{"formula": "gaseous GaH2(OMe)", "case": "name: dihydrido(methoxo)gallium", "xc": "ωB97M-V without VV10//ωB97X-D3(BJ)", "remark": "not checked against measurements", "average static electronic dipole polarizability [Å3]": 7.07}
{"formula": "gaseous BMe(NEt2)", "case": "name: (diethylamido)(methyl)boron", "xc": "ωB97M-V without VV10//ωB97X-D3(BJ)", "remark": "not checked against measurements", "average static electronic dipole polarizability [Å3]": 13.8}